The (101) facet of SnAg [I4/m] (thickness t = 8.9 Å) was studied in HSE06 hybrid DFT (remark: doubtful: it includes the strain energy of another functional's geometry), where its surface energy equals 0.46 J/m2.

The (11-20) facet of BiCdCsBr6 [P312] (thickness t = 3.6 Å) was studied in r2SCAN+D3(BJ)-ATM+SOC (remark: doubtful: it includes the strain energy of another functional's geometry), where its surface energy equals 0.18 J/m2.

The (11-20) facet of PbPdF6 [R-3m] (thickness t = 7.3 Å) was studied in PET-MAD-S 1.6 (machine-learned potential), where its surface energy equals 0.24 J/m2.

Within r2SCAN meta-GGA, the (11-20) facet of Hf4C2AsS [P-6m2] (thickness t = 5.0 Å) is found to have a surface energy of 2.38 J/m2.

The (010) facet of CrLaSe3 [Pnma] (thickness t = 7.9 Å) was studied in HSE06 hybrid DFT (remark: doubtful: it includes the strain energy of another functional's geometry), where its surface energy equals 0.77 J/m2.

The (10-11) facet of Sn3As2S6 [P-3] (thickness t = 13.2 Å) was studied in HSE06 hybrid DFT, where its surface energy equals 0.00 J/m2.

Within DFT (PBEsol), the (110) surface of YNpSb2 [P4/mmm] (6.1 Å film) is found to have a surface energy of 0.69 J/m2.

Within DFT (PBEsol), the (010) surface of CoNi3Al3 [Imm2] (8.8 Å film) is found to have a surface energy of 2.21 J/m2.

The (100) facet of Sc5CO5 [C2/m] (thickness t = 14.2 Å) was studied in DFT (PBEsol), where its surface energy equals 2.50 J/m2.

The (100) facet of La3PAs2 [Immm] (thickness t = 8.6 Å) was studied in r2SCAN meta-GGA, where its surface energy equals 1.19 J/m2.

Within r2SCAN meta-GGA, the (100) facet of MoYN3 [Ama2] (thickness t = 5.6 Å) is found to have a surface energy of 1.45 J/m2.

The (311) facet of body-centered cubic gold (thickness t = 12.2 Å) was studied in SevenNet-0 (machine-learned potential), where its surface energy equals 0.63 J/m2. Experiment gives Au (Fm-3m) a mean surface energy of 1.41 J/m² (near melting point).

Within HSE06 hybrid DFT, the (001) surface of Nb3Ga2C [P4132] (3.5 Å film) (remark: doubtful: it includes the strain energy of another functional's geometry) is found to have a surface energy of 2.65 J/m2.

Within r2SCAN meta-GGA, the (101) surface of Y3Pd2Al [P4/mmm] (9.9 Å film) is found to have a surface energy of 1.43 J/m2.

The (110) facet of W3Ti [Fm-3m] (thickness t = 8.9 Å) was studied in mBEEF (remark: doubtful: it includes the strain energy of another functional's geometry), where its surface energy equals 2.96 J/m2.

Within MACE-MPA-0 (machine-learned potential), the (100) facet of AlMn5 [Cmmm] (thickness t = 7.8 Å) is found to have a surface energy of 2.31 J/m2.